[PBE+U] ScMn3ZnO8 (P63mc): E_form = -2.26 eV/atom